Computed values

## SnBiSe3 (R-3)
PET-OMat-S+D3(BJ) (machine-learned potential) results
elastic stiffness c44: 9.97 GPa
Poisson's ratio (Voigt–Reuss–Hill average): 0.282